B2BaCaO6Sr (space group Cm) was studied in WC, where its computed VBM–CBM gap equals 3.96 eV.
Within PBEsol, MgSnO3 (magnesium metastannate) (space group Amm2) is found to have a cell volume per atom of 16.7 A^3/atom.
AlBP2 (space group P-4m2) (at 8 GPa) was studied in r2SCAN, where its a equals 3.408 Å, its unit-cell parameter c equals 5.132 Å, its mass per unit volume equals 2.778 g/cm³, its avg. NN distance rNN equals 2.075 Å, its shortest B nearest-neighbour distance equals 2.010 Å and its longest B bond length in the first coordination shell equals 2.010 Å.
Experimentally, unstrained NiTi (phase not stated) has a density of 6.45 g/cm³ (near-equiatomic alloy). B33 NiTi (space group Cmcm) (-0.5% biaxial strain in the (001) plane) was studied in r2SCAN, where its a equals 2.883 Å, its b-axis lattice constant equals 9.327 Å, its unit-cell parameter c equals 4.002 Å, its mass per unit volume equals 6.577 g/cm³, its avg. NN distance rNN equals 2.524 Å and its shortest Ni nearest-neighbour distance equals 2.524 Å.
Within HSE06, SeZr (space group P4/nmm) is found to have a cell volume per atom of 20.4 A^3/atom.
NaLuS2 (space group R-3m) (+3% biaxial strain in the (0001) plane) was studied in AM05, where its computed VBM–CBM gap equals 2.39 eV.
Within r2SCAN, Ga2Al2N3As (space group Pm) is found to have an a of 5.447 Å, a b-axis lattice constant of 3.340 Å, a unit-cell parameter c of 5.824 Å, a mass per unit volume of 4.863 g/cm³, an avg. NN distance rNN of 1.997 Å and a cell angle beta (conventional cell) of 90.53 degrees.
ordered Mg0.5Hg0.5Te (space group I-42d) was studied in EV93 (remark: doubtful), where its mean clamped-ion dielectric constant equals 7.714 and its directionally averaged long-wavelength refractive index equals 2.777.
BaNbO8P2 (space group C2/m) (uniaxial strain ∥ [100]: +0.75%) was studied in PBEsol (remark: doubtful: a missing or small moment may come from starting with too little spin, or none), where its DOS within ~0.4 eV of EF equals 0.518 states/eV per atom.
Within vdW-DF-cx, MgCu2Ga (space group P4/mmm) is found to have a ΔHf of -0.08 eV atom⁻¹.
Within LDA, Cl2FRb (space group P4/mmm) is found to have an electron band mass of 0.43 m_e.
Within MACE-MPA-0 (machine-learned potential), Sr2CaO2ClBr (space group I4mm) is found to have a C44 of 10.05 GPa, a Poisson's ratio (Hill) of 0.294, a speed of sound (longitudinal, polycrystalline) of 4.531 km s⁻¹, a S-wave velocity of the polycrystalline material of 2.446 km s⁻¹ and a θD from elastic constants of 291.0 K.
AlCu (space group Pm-3m) (+0.8% (001) biaxial strain) was studied in LDA, where its DOS within ~0.2 eV of EF equals 0.297 states/eV per atom and its Fermi velocity averaged over the Fermi surface equals 8.899 10⁵ m/s.
Within HSE12+SOC, GaHf2 (space group I4/mcm) is found to have a DOS within ~0.2 eV of EF of 0.656 states/eV per atom.
AlCu2Se4Tl (space group I-4) was studied in HSEsol, where its computed VBM–CBM gap equals 0.84 eV.
In4NP3 (space group R3m) was studied in PBEsol (remark: doubtful: the average over energy may be far from the value at the Fermi level itself, and can even change the other way), where its DOS within ~0.2 eV of EF equals 0.065 states/eV per atom.
Within HSE03+SOC, AgCuPtZn (space group P4mm) is found to have a computed VBM–CBM gap of 0.00 eV.
ordered MnIn0.5Ga0.5 (space group P4/mmm) (lattice fixed to that of Ti2InGa) was studied in HSE06, where its computed VBM–CBM gap equals 0.00 eV.
kotulskite (palladium monotelluride) (uniaxial strain ∥ [1-100]: +2.4%) was studied in HSE12, where its minimum optical phonon frequency ω_min at the Γ point (imaginary modes negative) equals 66.50 cm^-1.
BaIrGe3 (space group Fmm2) was studied in PET-OMAD-S (machine-learned potential), where its cell volume per atom equals 20.8 A^3/atom.
CV2 (space group P-3m1) ([0001]–[1-100] shear strain: +5.4%) was studied in HSE06 (remark: without LO-TO splitting), where its top zone-centre optical mode equals 718 cm^-1.
Ba2Pd (space group I4/mmm) was studied in PBEsol, where its ΔHf equals -0.34 eV atom⁻¹.
Au2GeTe4Zn (space group I-4) was studied in PBEsol+D3(BJ), where its computed VBM–CBM gap equals 0.00 eV.
Ru3Ta4W (space group P4/mmm) was studied in AM05, where its cell volume per atom equals 15.7 A^3/atom.
Within N12, LuNaO2 (space group P63/mmc) (at 6 GPa) is found to have a computed VBM–CBM gap of 4.27 eV.
Within LDA, VIr2Ga (space group Fm-3m) is found to have a computed VBM–CBM gap of 0.00 eV.
Within r²SCAN+SOC, Li2RaSiSe4 (space group I-42m) is found to have an electron band mass of 0.42 m_e.
Within mBJ, SrCO3 (strontium carbonate) (space group Ama2) (remark: doubtful) is found to have a directional harmonic mean hole mass ⟨1/mh*⟩⁻¹ of 3.617 m_e.
Within PBEsol, MoCu (space group P63/mmc) is found to have a ΔHf of 1.04 eV atom⁻¹.
Within r2SCAN, NiRuY2Zn (space group Imm2) is found to have a longest Zn bond length in the first coordination shell of 2.622 Å.
3R-niobium diselenide (space group R3m) (uniaxial strain ∥ [11-20]: -0.5%) was studied in LDA, where its DOS within ~0.2 eV of EF equals 0.868 states/eV per atom, its Fermi velocity averaged over the Fermi surface equals 2.681 10⁵ m/s, its strain-induced change in total energy equals 0.277 meV per atom and its uniaxial stress (+ tensile, − compressive) equals -0.711 GPa.
Ca2CsKSb2 (space group P4mm) was studied in LDA, where its maximum zone-centre vibrational frequency of the computational cell equals 229.7 cm^-1.